Crystal	Space group	Case	Theory	Remark	Result
monoclinic Co6FeGe3	P21/m, No. 11	-	r²SCAN	-	site magnetic moment (max.) 3.14 μ_B; spontaneous magnetization 1.16 T; modulus of the electron spin polarization P(E_F) 12 %; magnetic energy difference ΔE = E_other − E_FM (lowest-energy other order) 41 meV per magnetic atom
Y11AgNb3ReO28	P1	-	HSE06	-	computed energy band gap 2.03 eV
orthorhombic InHg2Au2Pd9Sb2 (010)	Cmmm, No. 65	-	RPBE	on (010), nearest to Au	RPBE energy barrier for dissociative chemisorption of O2(g) 1.41 eV; RPBE energy of the O2 dissociation transition state relative to the gas-phase molecule and clean surface 1.41 eV; RPBE dissociative adsorption energy of O2 (adjacent fragments) 0.87 eV
monoclinic NbTiTe4	C2/m, No. 12	-	r²SCAN+D4	-	theoretical density 6.55 g/cm^3; energy relative to the most stable decomposition products 3 meV/atom; density of states at the Fermi level 0.38 per eV per atom
orthorhombic Mg4B6O14	Fmm2, No. 42	-	r²SCAN	-	volume per atom 9.1 Å3/atom
Ba5Cr2O7	Immm	(001) surface	r²SCAN	-	ionization potential 1.60 eV
monoclinic Al4Zn7Cd3Se15	Cm, No. 8	-	HSE06	-	computed energy band gap 2.67 eV
monoclinic SiTeSe	C2/m, No. 12	-	r²SCAN+rVV10	-	formation energy -0.26 eV per atom